First-principles data

Calculations on the reaction O-H* + In(NMe2)3 → O-In(NMe2)2* + HNMe2 (first ligand exchange) on OH-covered wurtzite ZnO(0001) with 5.6 bridging OH groups per nm² (1.08 nm² cell) with r²SCAN+rVV10 (remark: the polar slab has an unscreened field) yield a length of the new In-O bond in the product of 2.13 Å.